## NpFe2Si2 (I4/mmm)
optB86b-vdW+SOC results
density of states within about 0.2 eV of the Fermi level: 1.580 states/eV per atom
largest spin moment on one atom: 2.494 μB
largest orbital moment on one atom, in size: 2.875 μB

## Ti2MnPt2CuMg2 (P-4m2)
GGA-PBEsol results
density of states within about 0.2 eV of the Fermi level: 0.437 states/eV per atom
shear modulus (Hill average): 72.11 GPa
Young's modulus (Hill average): 187.5 GPa
elastic constant C11: 265.6 GPa
elastic constant C12: 84.49 GPa
elastic constant C13: 124.4 GPa

## Pd₇Li₃ (C2/m)
OFR2 results
density of states within about 0.2 eV of the Fermi level: 0.768 states/eV per atom

## HoCoC (P42/mmc)
r²SCAN results
density of states within about 0.2 eV of the Fermi level: 1.802 states/eV per atom
spin polarisation near the Fermi level: -81.50 %
largest spin moment on one atom: 3.661 μB

## Hf2CrRh (P4/mmm)
r2SCAN+SOC results
density of states within about 0.2 eV of the Fermi level: 0.535 states/eV per atom
largest spin moment on one atom: 1.504 μB
largest orbital moment on one atom, in size: 0.049 μB

## La2Au6Tl (P-3m1)
vdW-DF3-opt2 results
density of states within about 0.2 eV of the Fermi level: 0.452 states/eV per atom

## RuPtRhAl (F-43m)
HSE results
remark: doubtful: the average over energy may be far from the value at the Fermi level itself, and can even change the other way
density of states within about 0.2 eV of the Fermi level: 1.138 states/eV per atom

## Ag₇Al (Fmmm)
r²SCAN results
density of states within about 0.2 eV of the Fermi level: 0.271 states/eV per atom

## FeNiSe (P3̄m1)
LDA results
density of states within about 0.2 eV of the Fermi level: 0.806 states/eV per atom
spin polarisation near the Fermi level: -17.13 %
largest spin moment on one atom: 2.486 μB

## Sc₃Co₂Ag₃ (P6̄2m)
GGA-PBEsol results
density of states within about 0.2 eV of the Fermi level: 0.630 states/eV per atom
shear modulus (Hill average): 38.55 GPa
Young's modulus (Hill average): 103.4 GPa
elastic constant C11: 176.3 GPa
elastic constant C12: 86.72 GPa
elastic constant C13: 87.27 GPa

## Au₂NiSn (R3m), shear strain of +5.4% between the [11̄00] and [0001] directions
GGA-PBEsol results
density of states within about 0.2 eV of the Fermi level: 0.545 states/eV per atom
mean Fermi velocity: 6.236 10⁵ m/s
energy relative to the unstrained cell: 2.639 meV/atom
shear stress: 0.942 GPa

## AlB₄P₅ (R3m)
r²SCAN results
density of states within about 0.2 eV of the Fermi level: 0.055 states/eV per atom

## Ga3AlN2As2 (Pm)
r²SCAN results
density of states within about 0.2 eV of the Fermi level: 0.106 states/eV per atom

## Pb₂HgSTe₂ (I4/mmm)
BLYP results
density of states within about 0.2 eV of the Fermi level: 0.091 states/eV per atom

## CuAuSn (I4/mmm), +2.4% [100] uniaxial strain
HSE results
density of states within about 0.2 eV of the Fermi level: 0.248 states/eV per atom
energy relative to the unstrained cell: 3.179 meV/atom
uniaxial stress, positive in tension: 2.238 GPa

## Ir₅Pd (P4/mmm), same cell size and shape as Pt₅Pd
LDA results
density of states within about 0.2 eV of the Fermi level: 1.131 states/eV per atom

## YAg₂Ga₂ (I4/mmm), same cell size and shape as YAg₂Si₂
LDA results
density of states within about 0.2 eV of the Fermi level: 0.569 states/eV per atom

## NbNi (Pmma), +2.4% uniaxial strain along [001], other dimensions held
r²SCAN results
density of states within about 0.2 eV of the Fermi level: 1.049 states/eV per atom
mean Fermi velocity: 3.068 10⁵ m/s
energy relative to the unstrained cell: 6.109 meV/atom
uniaxial stress, positive in tension: 6.371 GPa

## Ti₄AlC₂O (P6̄m2), same cell size and shape as Ti₄GaC₂O
HSE results
density of states within about 0.2 eV of the Fermi level: 0.264 states/eV per atom
shear modulus (Hill average): 150.4 GPa
Young's modulus (Hill average): 358.4 GPa
elastic constant C11: 410.6 GPa
elastic constant C12: 79.65 GPa
elastic constant C13: 92.32 GPa

## Ti2Pt3Rh3 (R-3m)
rMS-RPBEl results
density of states within about 0.2 eV of the Fermi level: 0.532 states/eV per atom

## ReTi2S2Se4 (P3m1)
optB88-vdW results
density of states within about 0.2 eV of the Fermi level: 0.421 states/eV per atom

## W₃Co₃Al₂ (R32)
r²SCAN results
density of states within about 0.2 eV of the Fermi level: 0.820 states/eV per atom

## MnTe (P4₂/mnm)
PBEsol+SOC results
remark: not the ground state
density of states within about 0.2 eV of the Fermi level: 0.354 states/eV per atom
largest spin moment on one atom: 4.338 μB
largest orbital moment on one atom, in size: 0.021 μB
lab value: MnTe (NiAs type, P63/mmc): ordered moment = 5 μB (for Mn)

## zeta′-Au₅Sn, (0001) plane strained biaxially by -3%
optB88-vdW results
remark: doubtful: the k-mesh, or the interpolation on it, may be too coarse
density of states within about 0.2 eV of the Fermi level: 0.291 states/eV per atom